Computed values

compound & symmetry & case & theory & remark & result \\
\hline
amorphous In-Zn-O with In:Zn = 1:5 & - & O atom (bonded to 3 Zn at 1.93 to 1.96 Å), no defects, quench #4 & r2SCAN with semicore states & such values missed their lab check; a learned potential made the glass; the sign means little, as η is near 1 & quadrupole coupling C_Q of ¹⁷O 4.26 MHz \\
baddeleyite (zirconium oxide) & - & Ru_Zr, charge 0, spin 1, about C1 symmetry, nucleus: Zr with 7 O at 2.06 to 2.30 Å, 3.34 Å from the atom with the most spin & r2SCAN on HSE06 geometries & - & net spin on the atom (in its Voronoi cell) 0.002 electrons \\
Al(N(CH3)2) adsorbed on Al-terminated NiAl(100) & - & - & r2SCAN+rVV10//rev-vdW-DF2 & the same calculation in rev-vdW-DF2 missed its lab check & formation energy (against Al(s), CH4(g), NH3(g) and H2(g)) 0.48 eV \\
Al & Fm-3m & interstitial S, most stable site, S next to 4 Al & r2SCAN & - & shortest S-Al distance 2.20 Å; distance of S from the nearest ideal Al site 1.72 Å \\
α-aluminum trifluoride & R-3c & Se_F & r2SCAN & - & Bader charge of the Se atom (defect charge +5) 2.52 e; Bader charge of the Se atom (defect charge +4) 1.93 e; Bader charge of the Se atom (defect charge +3) 1.29 e; Bader charge of the Se atom (defect charge +1) -0.08 e; Bader charge of the Se atom (defect charge 0) -0.72 e; Bader charge of the Se atom (defect charge -1) -1.43 e \\
clean Rh(111) & - & surface Rh atom (bonded to 9 Rh, and to Ti of the adsorbate; level with the adsorbate-free surface's top heavy atom) beside intact adsorbed Ti(OMe)4, adsorbed at an areal density of 1.01/nm² & r2SCAN ΔSCF on r2SCAN+rVV10 geometries & its lab check passed, but had no case like this & core-level Rh 3d5/2 binding energy (from the Fermi level, calibrated to one measured line) 306.98 eV; core-level Rh 3d5/2 binding-energy shift (relative to the substrate's own line) -0.24 eV; initial-state part of the Rh 3d5/2 shift (relative to the substrate's own line) -0.53 eV; final-state (screening) part of the Rh 3d5/2 shift (relative to the substrate's own line) 0.29 eV \\
the aqueous oxidation of the Si-Si bond of Si(SiH3)(OH)2-SiH3 (a cluster model of silicon) by HO2⁻ & - & 4 further explicit waters, etchant at 1 mol/L, multistep oxidation & PBE0-D3(BJ)/SMD//B3LYP-D4 & this method missed its lab check & Gibbs energy barrier at 25 °C (largest rise from the reactants or any minimum reached first) 42.0 kJ/mol; log10 of the Eyring rate per bond in s⁻¹ (25 °C, 1 mol/L of etchant) 5.4 \\
clean Co(0001) & - & Cl atom (bonded to Al, and to 2 Co of the surface) of intact adsorbed AlMe2Cl, adsorbed at an areal density of 1.19/nm² & r2SCAN ΔSCF on r2SCAN+rVV10 geometries & not checked against measurements; partly dissociated, with a bond stretched by over 18%; at best metastable, as a reacted form is lower & core-level Cl 2p3/2 binding-energy shift (relative to Cl bonded to Al in gaseous AlMe2Cl, after adding the adsorbate-free surface's work function) -1.50 eV; initial-state part of the Cl 2p3/2 shift (relative to Cl bonded to Al in gaseous AlMe2Cl, after adding the adsorbate-free surface's work function) 1.66 eV; final-state (screening) part of the Cl 2p3/2 shift (relative to Cl bonded to Al in gaseous AlMe2Cl, after adding the adsorbate-free surface's work function) -3.16 eV \\
intermediate 2 of the aqueous Ga(OH)2(H2O)-AsH2 + HF reaction (Ga-As bond breaking, cluster model of GaAs) & - & no further explicit waters, etchant at 1 mol/L, a path on which the metal first binds the new group; at this point: with the bond whole and a new group other than water on the metal & B3LYP-D4/C-PCM & - & Ga-As distance (bond to the leaving group) 2.481 Å; Ga-F distance (new bond) 1.836 Å; angle between the new bond and the bond to the leaving group 104 degrees \\
amorphous In-Ga-O with In:Ga = 1:2 & - & O atom (bonded to 3 Ga; 3.24 Å from the defect) at an O vacancy with one H 2.3 Å away (charge -1; as H on metal; the missing O was bonded to 1 In and 3 Ga; the metals nearest to the vacant site are Ga at 1.6 Å, Ga at 1.7 Å, Ga at 2.3 Å, In at 2.7 Å and Ga at 3.3 Å) & HSE06 on r2SCAN geometries & such values missed their lab check; a learned potential made the glass; metals trap two of the electrons, and in HSE06 such forms are almost never as stable as charge +1 & quadrupole coupling C_Q of ¹⁷O 7.09 MHz \\
W substituting for Al at the coincidence interface of Al3Sc(111) with Ti(0001) & - & one solute atom per 0.87 nm², matched at 1:4 surface cells, rotated by 0°, Ti strained by -1.6% and -1.6% & PBEsol & the same calculation in r2SCAN missed its lab check; an idealized interface, with no sites tried inside the Ti; the conductor would break within itself first & Rice-Wang change in the work of separation per solute atom (negative if embrittling) (solute on the Ti fracture surface) 2.46 eV \\
C2H4 adsorbed on bare TiN(111), ending in Ti & - & coverage 1.08 per nm², intact & rev-vdW-DF2 & may include a change of the slab's magnetic state; at best metastable, as a reacted form is lower in r2SCAN+rVV10 & shortest bond from adsorbate C to surface Ti 2.17 Å \\